According to r2SCAN, the Lu3Si5–Si(001) interface, with interfacial Ir has a specific interfacial energy of 0.41 J/m^2.
At the r2SCAN+rVV10 level, Fm-3m ZrO2(110) on I23 Bi12SiO20(110) shows a separation work of 1.58 J/m^2, a minimum interfacial distance of 2.08 Å and an interface dipole of -0.54 eV.
According to r2SCAN+rVV10, monolayer SnSe2 on Cd(10-10) has a vacuum level change (sheet-covered minus bare surface) of 0.986 eV.
At the r2SCAN+rVV10 with HSE06 band edges level, Fm-3m LaH2(110) on F-43m CdTe(110) (remark: this method failed a lab check: a barrier's change between two metals on one substrate) shows an n-type Schottky barrier height of 0.25 eV and a p-type Schottky barrier height of 1.04 eV.